First-principles data

According to r²SCAN+rVV10, amorphous HZO (Zr:Hf = 78:22) (remark: a learned potential made the glass) has a density of 6.615 g/cm³, a Young's modulus of 153 GPa, a mean coordination of the cations of 6.80, a mean bond length of 2.138 Å and a formation energy of -3.69 eV/atom.
At the HSE06 level, amorphous Ge2SiTe7 (remark: a learned potential made the glass) shows a theoretical gap without tail states of 1.39 eV.
At the r²SCAN level, amorphous Al55Si45 oxide (remark: a learned potential made the glass) shows a static dielectric constant of 6.28.
According to r²SCAN+D3, amorphous Se-Ge-S (16.5 at.% Ge and 13.4 at.% S, balance Se) (remark: a learned potential made the glass) has a formation energy of -0.0608 eV/atom.
According to r²SCAN+rVV10, amorphous IGTO (In:Sn:Ga = 40:37:23) (remark: a learned potential made the glass) has a density of 6.481 g/cm³, a Young's modulus of 122 GPa, a mean coordination of the cations of 5.61, a mean bond length of 2.077 Å and a formation energy of -1.82 eV/atom.
According to r²SCAN+rVV10, amorphous Si50P28Al22 oxide (remark: a learned potential made the glass) has a density of 2.274 g/cm³, a Young's modulus of 59.2 GPa, a mean coordination of the cations of 4.04, a mean bond length of 1.625 Å and a formation energy of -2.82 eV/atom.
At the r²SCAN level, amorphous aluminum magnesium phosphorus oxide (Mg/(Al+Mg+P) = 0.25, P/(Al+Mg+P) = 0.09) (remark: a learned potential made the glass) shows a static dielectric constant of 7.79.
At the r²SCAN level, amorphous B70Y16Si14 oxide (remark: a learned potential made the glass) shows a static dielectric constant of 6.20.
According to r²SCAN with HSE06's shift, amorphous Se-Ge-Sb (27 at.% Ge and 19 at.% Sb, balance Se) (remark: a learned potential made the glass; this method failed a lab check: Tauc gap, between like materials) has a theoretical Tauc gap of 1.04 eV.
At the r²SCAN+rVV10 level, amorphous SiMgON (26.1 at.% Si, 17.4 at.% Mg, 30.5 at.% O and 26 at.% N) (remark: a learned potential made the glass) shows a density of 2.893 g/cm³, a Young's modulus of 149 GPa, a mean coordination of the cations of 4.29, a mean bond length of 1.864 Å and a formation energy of -2.09 eV/atom.
According to r²SCAN+rVV10, amorphous zinc tin aluminum oxide (Sn/(Zn+Sn+Al) = 0.32, Al/(Zn+Sn+Al) = 0.07) (remark: a learned potential made the glass) has a density of 5.915 g/cm³, a Young's modulus of 110 GPa, a mean coordination of the cations of 4.86, a mean bond length of 2.009 Å and a formation energy of -1.78 eV/atom.
At the r²SCAN+rVV10 level, amorphous AlLaYON (38.1 at.% Al, 2.6 at.% La, 2.6 at.% Y, 40.3 at.% O and 16.4 at.% N) (remark: a learned potential made the glass) shows a density of 3.498 g/cm³, a Young's modulus of 155 GPa, a mean coordination of the cations of 4.47, a mean bond length of 1.932 Å and a formation energy of -2.69 eV/atom.
At the r²SCAN with HSE06's shift level, amorphous Si43N42C15 at 2.741 g/cm³ (remark: a learned potential made the glass; this method failed a lab check: refractive index) shows a refractive index at 633 nm of 2.216.
According to r²SCAN with HSE06's shift, amorphous LaHfON (20.7 at.% La, 17.6 at.% Hf, 52.4 at.% O and 9.3 at.% N) (remark: a learned potential made the glass) has a theoretical Tauc gap of 4.01 eV and a refractive index at 633 nm of 2.170.
According to HSE06, amorphous aluminum lanthanum tantalum oxide (La/(Al+La+Ta) = 0.36, Ta/(Al+La+Ta) = 0.14) (remark: a learned potential made the glass) has a theoretical gap with tail states of 5.18 eV.
According to r²SCAN+rVV10, amorphous titanium tantalum silicon oxide (Ta/(Ti+Ta+Si) = 0.18, Si/(Ti+Ta+Si) = 0.09) (remark: a learned potential made the glass) has a density of 4.586 g/cm³, a Young's modulus of 98.2 GPa, a mean coordination of the cations of 5.37, a mean bond length of 1.915 Å and a formation energy of -3.19 eV/atom.
At the r²SCAN level, amorphous hafnium aluminum zirconium oxide (Al/(Hf+Al+Zr) = 0.29, Zr/(Hf+Al+Zr) = 0.13) (remark: a learned potential made the glass) shows a static dielectric constant of 16.8.
According to r²SCAN+rVV10, amorphous HfAlSiON (19.4 at.% Hf, 17.7 at.% Al, 4.1 at.% Si, 29.4 at.% O and 29.4 at.% N) (remark: a learned potential made the glass) has a density of 6.814 g/cm³, a Young's modulus of 165 GPa, a mean coordination of the cations of 4.92, a mean bond length of 1.991 Å and a formation energy of -2.42 eV/atom.
According to r²SCAN with HSE06's shift, amorphous Hf54Y36Sr10 oxide (remark: a learned potential made the glass) has a theoretical Tauc gap of 5.45 eV and a refractive index at 633 nm of 2.009.
According to r²SCAN with HSE06's shift, amorphous hafnium germanium zinc oxide (Ge/(Hf+Ge+Zn) = 0.28, Zn/(Hf+Ge+Zn) = 0.19) (remark: a learned potential made the glass) has a theoretical Tauc gap of 4.99 eV and a refractive index at 633 nm of 1.971.
According to r²SCAN+rVV10, amorphous silicon boron sodium phosphorus oxide (B/(Si+B+Na+P) = 0.22, Na/(Si+B+Na+P) = 0.12, P/(Si+B+Na+P) = 0.08) (remark: a learned potential made the glass) has a density of 2.243 g/cm³, a Young's modulus of 49.4 GPa, a mean coordination of the cations of 3.98, a mean bond length of 1.711 Å and a formation energy of -2.77 eV/atom.
At the r²SCAN with HSE06's shift level, amorphous Al57Y33Hf10 oxide (remark: a learned potential made the glass) shows a theoretical Tauc gap of 5.91 eV and a refractive index at 633 nm of 1.827.
At the r²SCAN+rVV10 level, amorphous AlBaSiSrON (23 at.% Al, 10.6 at.% Ba, 6.8 at.% Si, 2.1 at.% Sr, 50.5 at.% O and 6.9 at.% N) (remark: a learned potential made the glass) shows a density of 3.730 g/cm³, a Young's modulus of 76.8 GPa, a mean coordination of the cations of 5.04, a mean bond length of 2.215 Å and a formation energy of -2.97 eV/atom.
At the r²SCAN with HSE06's shift level, amorphous Si76H24 at 2.107 g/cm³ (remark: a learned potential made the glass; this method failed a lab check: refractive index) shows a refractive index at 633 nm of 3.791.